Simulation summary

[DFT-PBEsol] C3 Hf5 O2 Zr1 in P1: cell volume per atom = 13.0 Å³ per atom